[r²SCAN] baddeleyite-type TiO2 (#14), at 6 GPa: H − H_fluorite = -226.6 meV atom⁻¹
[PBEsol+D3(BJ)] CaF2 (P42/mnm), at 2.5 GPa: H − H_fluorite = 153.3 meV atom⁻¹
[PET-OMat-S (machine-learned potential)] HfO2 (Pca21), at 9 GPa: H − H_fluorite = -41.18 meV atom⁻¹